Computed values

Task: estimate the vdW-DF-C09 result for InGaAlN3 (P3m1) (-2% biaxial strain in the (11-20) plane).
Answer: calculated minimum direct energy gap 0.975 eV